First-principles data

Formula  Case  Theory  Density of states mass of all valleys at 300 K [m_e]  Effective density of states at 300 K [×10¹⁹ per cm³]  Modelled Seebeck coefficient at 1e18 per cm3 at 300 K [μV/K]  Modelled highest power factor at 300 K [μW/(cm K²)]  Electronic permittivity  Static permittivity
hexagonal gallium nitride  mobile electrons  PBEsol on HSE06 bands  0.20  0.23  -260  22  5.20  9.8